Calculated properties

## Ta6FeAs2 (P-62m)
r²SCAN results
product of resistivity and electron mean free path along the least favourable axis: 18.4 ×10⁻¹⁶ Ω m²

## Ba2IrTaO6 (Fm-3m)
r²SCAN results
elastic constant C11: 367 GPa
elastic constant C12: 98.7 GPa
elastic constant C44: 77.2 GPa

## monoclinic In3Ga2Sn2 (C2/m)
r²SCAN results
product of resistivity and electron mean free path along the least favourable axis: 13.4 ×10⁻¹⁶ Ω m²

## monoclinic BaCeBeSe4 (P21/m)
r2SCAN+rVV10 results
minimum Be–Se interatomic distance: 2.21 Å
minimum Ce–Se interatomic distance: 2.92 Å
minimum Ba–Se interatomic distance: 3.23 Å

## orthorhombic Ti2Nb (Pmmn)
r²SCAN results
average Bader volume per Ti atom: 14.1 Å^3
average Bader volume per Nb atom: 24.5 Å^3

## CuTe (C2/m)
r²SCAN results
E_f: -0.07 eV atom⁻¹
measured: CuTe (Pmmn): formation enthalpy = -6 kcal/mol (298 K)

## Ca4AuGa (C2/c)
r²SCAN results
density of states at the Fermi level with spin-orbit coupling: 0.68 per eV per atom

## Na2C2 (I41/acd)
r²SCAN results
electron eff. mass (ab plane): 0.65 m_0
effective mass of electrons along the crystallographic c axis: 1.1 m_0